Within ωB97X-D3(BJ), the gas-phase insertion reaction of SiF$_2$ with SiH$_2$I$_2$ giving SiHF$_2$SiHI$_2$ is found to have a Hirshfeld charge on the less positive Si at the reaction site in the product of 0.16 e and a Hirshfeld charge on the more positive Si at the reaction site in the product of 0.40 e.